Simulation summary

[DFT-PBEsol] ZrRu2 (P63/mmc): density of states within about 0.4 eV of the Fermi level = 1.010 states/eV per atom
[DFT-r2SCAN] maslovite (PtBiTe), neutral Te antisite on the Pt site (TePt), cell size N_atoms = 24: density of states within about 0.4 eV of the Fermi level = 0.391 states/eV per atom
[RPBE] Co3Ag (Pm-3m): density of states within about 0.4 eV of the Fermi level = 1.022 states/eV per atom, spin polarisation near the Fermi level = -74.80 %, largest spin moment on one atom = 1.732 μB
[DFT-PBE] Ti4PtAl7 (Pmmm), neutral missing Al atom (VAl) (site 3 of 5), cell size N_atoms = 24: density of states within about 0.4 eV of the Fermi level = 0.664 states/eV per atom
[DFT (LDA)] MgZn2As2P4 (P-42m), neutral As antisite on the Mg site (AsMg), cell size N_atoms = 36: density of states within about 0.4 eV of the Fermi level = 0.294 states/eV per atom
[DFT-r2SCAN] Ti3NiSi4 (Pm), As-on-Si substitution (AsSi) (next to 2 Ni, 3 Si and 4 Ti), with 25% arsenic: density of states within about 0.4 eV of the Fermi level = 0.545 states/eV per atom
[PBE+D3(BJ)] black arsenic: density of states within about 0.4 eV of the Fermi level = 0.125 states/eV per atom
[optB88-vdW] NbMoS2Se2 (P-6m2), neutral missing Mo atom (VMo), cell size N_atoms = 24: density of states within about 0.4 eV of the Fermi level = 0.703 states/eV per atom
[DFT-r2SCAN] InGaCuO4 (R3m) (remark: doubtful): density of states within about 0.4 eV of the Fermi level = 0.156 states/eV per atom, spin polarisation near the Fermi level = -88.64 %
[DFT-r2SCAN] Li2Pt3SN8 (R-3m): density of states within about 0.4 eV of the Fermi level = 0.544 states/eV per atom
[optB88-vdW] W2PtAl5 (P4/mmm), Zn-on-Al substitution (ZnAl) (next to 8 Al and 4 W), 1/20 substitution (remark: doubtful: the average over energy may be far from the value at the Fermi level itself, and can even change the other way): density of states within about 0.4 eV of the Fermi level = 0.512 states/eV per atom
[DFT-PBE] Mg2CdCu3O6 (Cm): density of states within about 0.4 eV of the Fermi level = 0.587 states/eV per atom, spin polarisation near the Fermi level = -43.24 %, largest spin moment on one atom = 0.568 μB
[DFT (LDA)] Li4Mg3Cd (R-3m), Zn-on-Mg substitution (ZnMg) (8-fold site), 1/12 substitution: density of states within about 0.4 eV of the Fermi level = 0.361 states/eV per atom
[DFT-PBEsol] AuCu3-type ScIn3, neutral interstitial O atom (O_i), cell size N_atoms = 32: density of states within about 0.4 eV of the Fermi level = 0.445 states/eV per atom
[DFT (LDA)] Si7C (P-43m), neutral C antisite on the Si site (CSi) (next to 1 C), cell size N_atoms = 32: density of states within about 0.4 eV of the Fermi level = 0.111 states/eV per atom
[DFT-PBE] chromium(III) tantalate (Cmmm): density of states within about 0.4 eV of the Fermi level = 0.087 states/eV per atom, spin polarisation near the Fermi level = 88.87 %, largest spin moment on one atom = 3.012 μB